First-principles data

crystal, system, functional, remark, lowest phonon scattering resonance frequency (sharp or broad) from phase-shift analysis [THz]
4H-SiC, "Pt interstitial defect, 4H structure, charge-neutral", PBEsol (partly with r2SCAN force constants) + T-matrix, "not checked against measurements; from a small supercell, whose images affect the defect strongly", 2.7